Simulation summary

the reaction CH3C(C)C* → CH3CC* + C* on Ir(111) was studied in RPBE//rev-vdW-DF2 (remark: not checked against measurements), where its ΔE of reaction with adsorbates at infinite separation equals 0.11 eV. Within PBEsol, Cl solute at the Σ9(114)[1-10] STGB in bcc Mo (A = 0.84 nm² per solute) (remark: the same calculation in r2SCAN missed its lab check) is found to have a segregation energy at the most stable site, relative to a substitutional site in bulk Mo (negative = favorable segregation) of -2.32 eV. Within r2SCAN, an O atom (bonded to 1 In, 1 Ga and 1 Zn; 3.23 Å from the defect) at an O vacancy (charge +2; the missing O was bonded to 3 In; nearest metals In at 2.3 Å, In at 2.5 Å, In at 2.7 Å, Ga at 3.3 Å and Ga at 3.9 Å) in amorphous phase of In-Ga-Zn-O with 1:2:1 cation stoichiometry (remark: not checked against measurements; a learned potential made the glass; without the cell's charged background, about 0.2 eV higher per unit of positive charge; with the core hole its sign may differ) is found to have an O 1s BE shift (initial state only) vs. mean O BE of the defect-free film of -0.24 eV and an initial-state O 1s core-level binding energy shift relative to the same atom in the defect-free structure of 0.35 eV. the first intermediate along the pathway for aqueous Ga–As cleavage by H3PO4 in GaAs modeled as the Ga(OH)2(H2O)-AsH2 cluster (6 further explicit waters, etchant at 1 mol/L, a path on which the metal first binds the new group; at this point: with the bond whole and a new group other than water on the metal) was studied in B3LYP-D4/C-PCM, where its Ga–As_LG distance (LG: leaving group) equals 2.417 Å. the gas-phase reaction GeH3(NMe2) → GeH2(NMe2) + H was studied in a collision-limit estimate on ωB97M-V//PBE0-D3(BJ) (remark: not checked against measurements), where its log10 of an upper bound on the high-pressure rate constant in s⁻¹ at 200 °C equals -19.6, its log10 of an upper bound on the high-pressure rate constant in s⁻¹ at 300 °C equals -13.2 and its log10 of an upper bound on the high-pressure rate constant in s⁻¹ at 400 °C equals -8.7. The etch step (*Si)2SiBr2 + Br2(g) → (*Si)SiBr3 + *SiBr (Br2 breaking the Si-Si back bond; once the site has reacted with 1 HBr) on Si(111) terminated with one H per outermost Si atom (surface unit cell of 1.15 nm²) was studied in rev-vdW-DF2//r2SCAN+rVV10 (remark: not checked against measurements; a ligand bridges two atoms, which the equation doesn't show; other bonds change too), where its reaction energy from the separated reactants to the product equals 0.11 eV. the gas-phase reaction MoO2F → MoO2 + F was studied in CCSD(T)//PBE0-D3(BJ) (remark: a large T1 diagnostic), where its reaction enthalpy at 298 K equals 566.6 kJ mol⁻¹. Within HSE06 ΔSCF on r2SCAN geometries, an In atom (neighbours O at 2.16, 2.17, 2.23, 2.25 and 2.34 Å; H at 1.84 Å; nearest metal Ga at 3.19 Å; 1.84 Å from the defect) at interstitial H (charge -1; as H on metal; nearest metals In at 1.8 Å, In at 1.9 Å, Ga at 2.7 Å, Ga at 3.2 Å and In at 3.4 Å) in amorphous phase of In-Ga-Zn-O with 2:2:1 cation stoichiometry (remark: not checked against measurements; a learned potential made the glass; usually not the lowest form at this charge; without the cell's charged background, about 0.2 eV higher per unit of positive charge) is found to have an In 3d XPS binding energy shift vs. the mean over In atoms in the defect-free film of -0.39 eV. (1-ethyl-1,4-cyclohexadiene)(ethylbenzene)ruthenium adsorbed on a full inhibitor layer of acetic acid (bound by AcOH → C2H3O2* + ½ H2; 7.6 per nm²) on Ru (0001), bare (1.57 nm² surface unit cell) was studied in transition-state theory on optB88-vdW//r2SCAN+rVV10 (remark: not checked against measurements; with estimated vibrations), where its log10 of the rate coefficient for molecular desorption in s⁻¹ at 150 °C equals 12.3. OH adsorbed on NH2/NH3-terminated AlN(0001), 3 NH2 and 1 NH3 per 4 top Al atoms (adsorbed without dissociation, 1.00/nm²) was studied in r2SCAN+rVV10 (remark: the slab has an unscreened polarization field), where its substrate deformation energy E_def,sub equals 0.32 eV, its molecular deformation energy on adsorption equals 0.00 eV, its interaction energy of adsorbate and substrate frozen in their adsorbed geometries equals -1.09 eV, its nonlocal dispersion contribution to the adsorption energy equals -0.08 eV, its change in zero-point energy upon adsorption equals 0.09 eV and its highest harmonic wavenumber of the adsorbate equals 3794 cm-1. Within rev-vdW-DF2, Ru(chd)(CO) adsorbed on Al-terminated RuAl(100) (chd: 1,3-cyclohexadiene) is found to have a nearest surface Al distance from adsorbate Ru of 2.58 Å, a shortest Ru(adsorbate)–Ru(surface) bond length of 3.02 Å, a d_max(Ru-C) within the adsorbate of 2.37 Å, a longest carbon-carbon bond length in the adsorbate of 1.53 Å and a C–O bond distance in the adsorbate of 1.18 Å. Within PBEsol ΔSCF on r2SCAN+rVV10 geometries, an F atom (in a molecule with no bond to the surface; bonded to H; donating an H bond to O) of intact adsorbed HF on bare amorphous InGaZnO4 (coverage 0.86 per nm²) (remark: not checked against measurements; one small patch, and a learned potential made the glass; at best metastable, as a reacted form is lower) is found to have a F 1s core-electron binding energy shift (ΔCEBE) relative to F bound to H in an isolated HF molecule of -3.68 eV. Within HSE06-D3(BJ) on r2SCAN+rVV10 geometries, a parallel bilayer of GaSe-type AlTe on InSe in AbbA AbbA stacking (sites lettered from the bottom, anions in capitals, strained to a common lattice) (remark: not checked against measurements) is found to have an electrostatic potential step Δφ across the slab (vacuum above minus below) of 41.6 mV. Within PBEsol + Boltzmann transport with a constant mean free path, Ga8Ir3Lu3 (space group Immm, #71) (structure optimized with r2SCAN, axes chosen so that c > b > a) (remark: the same calculation in r2SCAN missed its lab check; the mean Hall coefficient's sign depends on the scattering that is assumed; so anisotropic that a polycrystal's value can lie far from the mean) is found to have an ordinary RH (B ∥ a, B → 0, 295 K) of -2.69 ×10⁻¹⁰ m³/C, an ordinary RH (B ∥ b, B → 0, 295 K) of 3.40 ×10⁻¹⁰ m³/C, a normal Hall coefficient at 295 K in a weak magnetic field parallel to c (negative for n-type conduction) of 1.15 ×10⁻¹⁰ m³/C and a low-field ordinary Hall constant at 295 K, averaged over field directions (positive if hole-like) of 0.619 ×10⁻¹⁰ m³/C. Within HSE06 on r2SCAN+rVV10 geometries, tetragonal (P42/nmc) ZrO2 with Si on 6.25% of the cation sites (clamped to the polar phase's (111) plane at +3% biaxial strain, in its own lowest orientation, one quasi-random Zr30Si2O64 cell) (remark: the same calculation in r2SCAN+rVV10 missed its lab check; the tetragonal cell is distorted, and is tetragonal only on average) is found to have a relative phase energy with the monoclinic film taken as zero of -33.3 meV per formula unit. Within r2SCAN+rVV10, a slab model of the orthorhombic Pca21 ZrO2 (001) surface (free-standing, 6 cation layers) (polar axis [001], coverage of 3 H2O per 27 Å² on each face, with 1 H⁺ per 27 Å² shifted from the positive face to the negative face) (remark: not checked against measurements) is found to have a layer-averaged cation Bader charge (cation layer 1, numbered from the positive face of the polarisation) of 2.69 e, a layer-averaged cation Bader charge (cation layer 2, numbered from the positive face of the polarisation) of 2.68 e, a layer-averaged cation Bader charge (cation layer 3, numbered from the positive face of the polarisation) of 2.68 e, a layer-averaged cation Bader charge (cation layer 4, numbered from the positive face of the polarisation) of 2.68 e, a layer-averaged cation Bader charge (cation layer 5, numbered from the positive face of the polarisation) of 2.68 e and a layer-averaged cation Bader charge (cation layer 6, numbered from the positive face of the polarisation) of 2.70 e.